Computed values

According to harmonic transition-state theory on r2SCAN+rVV10//rev-vdW-DF2, the reaction Ti(C2H4)(CH3)Cl2* → Ti(CH3)Cl2* + C2H4* on Al-terminated Al3Ti(110) (remark: the same calculation in rev-vdW-DF2 missed its lab check on barriers) has a log10 of the rate constant of the forward reaction in s⁻¹ at 200 °C of 6.6, a log10 of the rate constant of the forward reaction in s⁻¹ at 300 °C of 7.8 and a log10 of the rate constant of the forward reaction in s⁻¹ at 400 °C of 8.7. According to harmonic transition-state theory on optB88-vdW//rev-vdW-DF2, the bond-breaking step that turns adsorbed CHNH2 into adsorbed CHNH plus hydrogen adatom on Co/Si-terminated CoSi2(110) (remark: the same calculation in rev-vdW-DF2 missed its lab check on barriers) has a log10 of the rate constant of the forward reaction in s⁻¹ at 200 °C of 4.7, a log10 of the rate constant of the forward reaction in s⁻¹ at 300 °C of 6.1, a log10 of the rate constant of the forward reaction in s⁻¹ at 400 °C of 7.2 and a log10(k_rev/s⁻¹) at 300 °C, per site at unit coverages of 3.1. According to harmonic transition-state theory on rev-vdW-DF2, the reaction dmpd* → CH3C(CH2)CHC(CH2)CH2* + H* on Ru(10-15) (dmpd: 2,4-dimethylpentadienyl) (remark: this method missed its lab check on barriers) has a log10 of the rate constant of the forward reaction in s⁻¹ at 200 °C of 6.0, a log10 of the rate constant of the forward reaction in s⁻¹ at 300 °C of 7.2, a log10 of the rate constant of the forward reaction in s⁻¹ at 400 °C of 8.1 and a log10(k_rev/s⁻¹) at 300 °C, per site at unit coverages of 5.3. According to harmonic transition-state theory on RPBE//rev-vdW-DF2, Ta(HBr)(NH)Br* → Ta(NH)Br* + HBr* on the N-terminated ε-TaN(10-11) surface (remark: the saddle is mainly another motion than the bond's breaking; further bonds break past the saddle) has a log10 of the rate constant of the forward reaction in s⁻¹ at 200 °C of 6.3, a log10 of the rate constant of the forward reaction in s⁻¹ at 300 °C of 7.4, a log10 of the rate constant of the forward reaction in s⁻¹ at 400 °C of 8.1 and a log10(k_rev/s⁻¹) at 300 °C, per site at unit coverages of 3.3. At the harmonic transition-state theory on RPBE//rev-vdW-DF2 level, the reaction Ni(tmeda)Cl2* + SiI3* → Ni(tmeda)Cl* + SiClI3* on Ni/Si-terminated NiSi(111) (tmeda: tetramethylethylenediamine) (remark: the path may rise further; only an estimate, as no saddle converged) shows a base-10 logarithm of the per-site forward rate constant in s⁻¹ at 200 °C and unit coverages of 3.6, a base-10 logarithm of the per-site forward rate constant in s⁻¹ at 300 °C and unit coverages of 5.0, a base-10 logarithm of the per-site forward rate constant in s⁻¹ at 400 °C and unit coverages of 6.0 and a log10(k_rev/s⁻¹) at 300 °C, per site at unit coverages of 3.5. According to harmonic transition-state theory on rev-vdW-DF2, the reaction CH3C(CH3)OH* → CH3C(CH2)OH* + H* on Cu(111) (remark: this method missed its lab check on barriers) has a log10 of the rate constant of the forward reaction in s⁻¹ at 200 °C of 10.9, a log10 of the rate constant of the forward reaction in s⁻¹ at 300 °C of 11.5, a log10 of the rate constant of the forward reaction in s⁻¹ at 400 °C of 11.9 and a log10(k_rev/s⁻¹) at 300 °C, per site at unit coverages of 7.8. At the harmonic transition-state theory on r2SCAN+rVV10//rev-vdW-DF2 level, the reaction Ir(EtCp)(chd)* → Ir(EtCp)* + chd* on Ir(111) (chd: 1,3-cyclohexadiene) (remark: the same calculation in rev-vdW-DF2 missed its lab check on barriers; the path may rise further; only an estimate, as no saddle converged) shows a log10 of the rate constant of the forward reaction in s⁻¹ at 200 °C of 6.7, a log10 of the rate constant of the forward reaction in s⁻¹ at 300 °C of 7.9, a log10 of the rate constant of the forward reaction in s⁻¹ at 400 °C of 8.7, a log10(k_rev/s⁻¹) at 300 °C, per site at unit coverages of -21.5 and a log10 of the reactive sticking probability at 300 °C of 0.0. At the harmonic transition-state theory on r2SCAN+rVV10//rev-vdW-DF2 level, the elementary step *AlH(Me-amd) → *AlH + *Me-amd on the Al/Sc termination of Al3Sc(111) (Me-amd: N,N'-dimethylacetamidinate) (remark: the same calculation in rev-vdW-DF2 missed its lab check on barriers; DFT didn't follow the whole path) shows a log10 of the rate constant of the forward reaction in s⁻¹ at 200 °C of 4.4, a log10 of the rate constant of the forward reaction in s⁻¹ at 300 °C of 5.5, a log10 of the rate constant of the forward reaction in s⁻¹ at 400 °C of 6.4 and a log10(k_rev/s⁻¹) at 300 °C, per site at unit coverages of 8.5. At the harmonic transition-state theory on rev-vdW-DF2 level, AlH3F(ads) → AlH2F(ads) + H(ads) on Al-terminated Al3Ta(110) (remark: this method missed its lab check on barriers; only an estimate, as no saddle converged) shows a log10 of the rate constant of the forward reaction in s⁻¹ at 200 °C of 12.8, a log10 of the rate constant of the forward reaction in s⁻¹ at 300 °C of 13.0, a log10 of the rate constant of the forward reaction in s⁻¹ at 400 °C of 13.1 and a log10(k_rev/s⁻¹) at 300 °C, per site at unit coverages of 13.1. At the harmonic transition-state theory on r2SCAN+rVV10//rev-vdW-DF2 level, the bond-breaking step that turns adsorbed CH3N into adsorbed CH3 plus nitrogen adatom on Co/Si-terminated CoSi(100) (remark: the same calculation in rev-vdW-DF2 missed its lab check on barriers; the slab's lower magnetic state isn't used) shows a log10 of the rate constant of the forward reaction in s⁻¹ at 200 °C of -2.9, a log10 of the rate constant of the forward reaction in s⁻¹ at 300 °C of -0.1 and a log10 of the rate constant of the forward reaction in s⁻¹ at 400 °C of 1.9. According to harmonic transition-state theory on RPBE//rev-vdW-DF2, the reaction Ti(CH3)2Cp2* → Ti(cyclo[CCHCHCHCH])(CH3)2(Cp)* + H* on Si-terminated C54-TiSi2(111) (remark: the reactant is unbound in this method, so this means little) has a log10 of the rate constant of the forward reaction in s⁻¹ at 200 °C of -4.3, a log10 of the rate constant of the forward reaction in s⁻¹ at 300 °C of -1.6 and a log10 of the rate constant of the forward reaction in s⁻¹ at 400 °C of 0.3. At the harmonic transition-state theory on RPBE//rev-vdW-DF2 level, the reaction Mo((CH3)3CN)2(N(CH3)2)* → Mo((CH3)3CN)(N(CH3)2)* + (CH3)3CN* on Mo(321) shows a log10 of the rate constant of the forward reaction in s⁻¹ at 200 °C of 5.9, a log10 of the rate constant of the forward reaction in s⁻¹ at 300 °C of 7.1 and a log10 of the rate constant of the forward reaction in s⁻¹ at 400 °C of 7.9. According to harmonic transition-state theory on RPBE//rev-vdW-DF2, the reaction Ru(C6H6)(chd)* → Ru(cyclo[CCHCHCHCHCH])(chd)* + H* on Ru/Si-terminated CsCl-type RuSi(110) (chd: 1,3-cyclohexadiene) (remark: the barrier may be too low, as DFT didn't follow the whole path; the reactant is unbound in this method, so this means little) has a log10 of the rate constant of the forward reaction in s⁻¹ at 200 °C of 5.4, a log10 of the rate constant of the forward reaction in s⁻¹ at 300 °C of 6.6 and a log10 of the rate constant of the forward reaction in s⁻¹ at 400 °C of 7.5. According to harmonic transition-state theory on r2SCAN+rVV10//rev-vdW-DF2, the reaction Al(CH3CH(CH2)CH3)3Cl* → Al(CH3CH(CH2)CH3)2Cl* + CH3CH(CH2)CH3* on Al-terminated γ-TiAl(110) (remark: the same calculation in rev-vdW-DF2 missed its lab check on barriers; only an estimate, as no saddle converged; the slab's lower magnetic state isn't used) has a log10 of the rate constant of the forward reaction in s⁻¹ at 200 °C of 8.0, a log10 of the rate constant of the forward reaction in s⁻¹ at 300 °C of 8.9, a log10 of the rate constant of the forward reaction in s⁻¹ at 400 °C of 9.6 and a log10(k_rev/s⁻¹) at 300 °C, per site at unit coverages of 5.1. At the harmonic transition-state theory on RPBE//rev-vdW-DF2 level, *SiF3 → *SiF2 + *F on t-WSi2(112) (tetragonal phase, Si-terminated) (remark: the saddle has no imaginary mode on a rigid slab) shows a log10 of the rate constant of the forward reaction in s⁻¹ at 200 °C of 4.9, a log10 of the rate constant of the forward reaction in s⁻¹ at 300 °C of 6.1, a log10 of the rate constant of the forward reaction in s⁻¹ at 400 °C of 7.0 and a log10(k_rev/s⁻¹) at 300 °C, per site at unit coverages of 7.4. According to harmonic transition-state theory on RPBE//rev-vdW-DF2, the reaction CH3NCH* → CH3N* + CH* on Si-terminated HfSi(210) (axes b < c < a) has a log10 of the rate constant of the forward reaction in s⁻¹ at 200 °C of 2.5, a log10 of the rate constant of the forward reaction in s⁻¹ at 300 °C of 4.4, a log10 of the rate constant of the forward reaction in s⁻¹ at 400 °C of 5.8 and a log10(k_rev/s⁻¹) at 300 °C, per site at unit coverages of -4.4. At the harmonic transition-state theory on optB88-vdW//rev-vdW-DF2 level, the reaction HCHO* → HCO* + H* on Rh(111) (remark: the same calculation in rev-vdW-DF2 missed its lab check on barriers) shows a log10 of the rate constant of the forward reaction in s⁻¹ at 200 °C of 12.1, a log10 of the rate constant of the forward reaction in s⁻¹ at 300 °C of 12.3, a log10 of the rate constant of the forward reaction in s⁻¹ at 400 °C of 12.5, a log10(k_rev/s⁻¹) at 300 °C, per site at unit coverages of 7.2 and a log10 of the reactive sticking probability at 300 °C of 0.0. According to harmonic transition-state theory on RPBE//rev-vdW-DF2, the reaction Co(Cp)* + H* → Co* + CpH* on Co(0001) (remark: only an estimate, as no saddle converged) has a base-10 logarithm of the per-site forward rate constant in s⁻¹ at 200 °C and unit coverages of -9.2, a base-10 logarithm of the per-site forward rate constant in s⁻¹ at 300 °C and unit coverages of -5.5, a base-10 logarithm of the per-site forward rate constant in s⁻¹ at 400 °C and unit coverages of -2.9 and a log10(k_rev/s⁻¹) at 300 °C, per site at unit coverages of 6.1. According to harmonic transition-state theory on RPBE//rev-vdW-DF2, hydrogen transfer from adsorbed CH2CH to the Si-terminated (10-11) surface of hexagonal MoSi2 to form adsorbed CH2C has a log10 of the rate constant of the forward reaction in s⁻¹ at 200 °C of 2.9, a log10 of the rate constant of the forward reaction in s⁻¹ at 300 °C of 4.7, a log10 of the rate constant of the forward reaction in s⁻¹ at 400 °C of 6.0 and a log10(k_rev/s⁻¹) at 300 °C, per site at unit coverages of 4.1. According to harmonic transition-state theory on RPBE//rev-vdW-DF2, the elementary step *IrCl3 + *SiH3 → *IrCl2 + *SiH3Cl on the Si-terminated (011) surface of IrSi (b < a < c setting) (remark: a bond is so stretched that an adsorbate may be little more than its pieces; the path may rise further; the path may not begin at the reactant's pose; only an estimate, as no saddle converged) has a base-10 logarithm of the per-site forward rate constant in s⁻¹ at 200 °C and unit coverages of 9.3, a base-10 logarithm of the per-site forward rate constant in s⁻¹ at 300 °C and unit coverages of 10.3 and a base-10 logarithm of the per-site forward rate constant in s⁻¹ at 400 °C and unit coverages of 11.1. According to harmonic transition-state theory on rev-vdW-DF2, BH2* dissociation to BH* + H* at the (110) surface of tungsten (remark: this method missed its lab check on barriers) has a log10 of the rate constant of the forward reaction in s⁻¹ at 200 °C of 9.6, a log10 of the rate constant of the forward reaction in s⁻¹ at 300 °C of 10.2, a log10 of the rate constant of the forward reaction in s⁻¹ at 400 °C of 10.6 and a log10(k_rev/s⁻¹) at 300 °C, per site at unit coverages of 9.6. According to harmonic transition-state theory on r2SCAN+rVV10//rev-vdW-DF2, the reaction CH3C(O)NCH2* + O* → CH3C(O)NCH* + OH* on the Ni(111) surface (remark: the same calculation in rev-vdW-DF2 missed its lab check on barriers) has a base-10 logarithm of the per-site forward rate constant in s⁻¹ at 200 °C and unit coverages of 0.6, a base-10 logarithm of the per-site forward rate constant in s⁻¹ at 300 °C and unit coverages of 2.8, a base-10 logarithm of the per-site forward rate constant in s⁻¹ at 400 °C and unit coverages of 4.4 and a log10(k_rev/s⁻¹) at 300 °C, per site at unit coverages of 3.2. According to harmonic transition-state theory on optB88-vdW//rev-vdW-DF2, scission of surface-bound Al(CH2CHCH2)(C2H5)2 into surface-bound Al(C2H5)2 and CH2CHCH2 on the Al/Co termination of CoAl(110) (remark: the same calculation in rev-vdW-DF2 missed its lab check on barriers; a bond is so stretched that an adsorbate may be little more than its pieces; the saddle has no imaginary mode on a rigid slab) has a log10 of the rate constant of the forward reaction in s⁻¹ at 200 °C of 11.1, a log10 of the rate constant of the forward reaction in s⁻¹ at 300 °C of 11.4 and a log10 of the rate constant of the forward reaction in s⁻¹ at 400 °C of 11.6. According to harmonic transition-state theory on RPBE//rev-vdW-DF2, the reaction Al(C2H5)3* → Al(C2H5)2* + C2H5* on Al-terminated RuAl(100) precovered with 1.9 tmm per nm² (1.07 nm² cell, tmm: trimethylenemethane) (remark: the barrier may be too high, as the path starts above the reactants' lowest state; may be too fast, as any rise to the separated fragments isn't counted; the reactant is unbound in this method, so this means little) has a log10 of the rate constant of the forward reaction in s⁻¹ at 200 °C of 2.5, a log10 of the rate constant of the forward reaction in s⁻¹ at 300 °C of 4.4 and a log10 of the rate constant of the forward reaction in s⁻¹ at 400 °C of 5.7.